SiH₄(ad) on a Ru(0001) slab preloaded with 1.9 acac ligands per nm² (1.59 nm² cell, acac: acetylacetonate) was studied in optB88-vdW//rev-vdW-DF2 (remark: the same calculation in rev-vdW-DF2 missed its lab check on clean surfaces; an adsorbed state may be short-lived; it may split as it lands), where its ΔE_ads (negative for stable adsorption) equals -0.86 eV. Hf(MeCp)2Me(OMe) adsorbed on hydroxylated anatase TiO2(001), with 4.7 terminal OH per nm² (non-dissociative adsorption, θ = 0.39 nm⁻²) was studied in r2SCAN+rVV10 (remark: not checked against measurements; the real surface's reconstruction is left out), where its binding energy to the surface (negative if bound) equals -1.21 eV. Within RPBE-D3//r2SCAN+rVV10, H₂ adsorbate on Si–CH₃-functionalized α-cristobalite SiO₂(101) (Si–CH₃: 4.9 nm⁻²) (non-dissociative adsorption, θ = 0.61 nm⁻²) (remark: not checked against measurements) is found to have a binding energy to the surface (negative if bound) of -0.09 eV. isobutane adsorbed on hydroxylated α-Al2O3(0001), with 15.3 bridging OH per nm² (non-dissociative adsorption, θ = 0.73 nm⁻²) was studied in rev-vdW-DF2//r2SCAN+rVV10 (remark: not checked against measurements), where its binding energy to the surface (negative if bound) equals -0.33 eV. Al(CH3)2Cl adsorbed on Mo(110) was studied in optB88-vdW//rev-vdW-DF2 (remark: the same calculation in rev-vdW-DF2 missed its lab check; some starts fell apart, so it may be short-lived), where its ΔE_ads (negative for stable adsorption) equals -1.96 eV and its formation energy relative to Al(s), CH₄(g), HCl(g) and H₂(g) equals -2.03 eV. Within rev-vdW-DF2//r2SCAN+rVV10, NiCp2 adsorbed on hydroxylated monoclinic HfO2(-111), with 2.3 terminal OH and 2.3 bridging OH per nm² (non-dissociative adsorption, θ = 0.76 nm⁻²) (remark: not checked against measurements) is found to have a binding energy to the surface (negative if bound) of -0.71 eV. Within rev-vdW-DF2//r2SCAN+rVV10, XeF2 adsorbed on Si(100)-(2×1), with one OH and one H on each dimer, and every OH on the same side of the row (coverage 0.85 per nm², intact) (remark: not checked against measurements; at best metastable, as a reacted form is lower in r2SCAN+rVV10) is found to have a binding energy to the surface (negative if bound) of -0.41 eV. Within HSE06-D3//r2SCAN+rVV10, Hf(NEtMe)4 adsorbed on β-Si3N4(0001) with 6.0 F and 6.0 NH per nm² (non-dissociative adsorption, θ = 0.67 nm⁻²) (remark: not checked against measurements) is found to have a binding energy to the surface (negative if bound) of -0.83 eV. Within RPA@PBEsol//r2SCAN+rVV10, NH3 adsorbed on hydroxylated monoclinic ZrO2(-111), with 4.5 bridging OH per nm² (coverage 0.75 per nm², intact) (remark: not checked against measurements; a bond of the surface opens) is found to have a binding energy to the surface (negative if bound) of -1.17 eV.